Formula  Space group  Theory  Result
Be1 Li2 Se2  P2/m  r2SCAN+rVV10  calculated band gap 3.26 eV
Ta1 Zn3  Pm-3m  r2SCAN  volume 14.7 Å^3/atom